Simulation summary

non-crystalline As<sub>2</sub>Se<sub>3</sub>, reaction As-Se + HCl → As-Cl + H-Se of one molecule with one As-Se bond, at one 2.4 Å bond picked as typical, with the attacked As bonded to 3 Se, and the leaving Se to 1 Se and 1 As at an angle of 97° to the bond, before the molecule comes by r²SCAN+rVV10 (remark: a learned potential made the glass) -> QTAIM charge of the attacked As center 0.50 e, AIM charge on the departing selenium atom -0.19 e